Simulation summary

formula	space group	system	functional	mean linear thermal expansion coefficient from 300 to 1600 K by molecular dynamics with a universal interatomic potential [ppm/°C]
Sc2Fe2RuAl	Cmcm	temperature: 1600	PET-OMat, by classical dynamics	13.2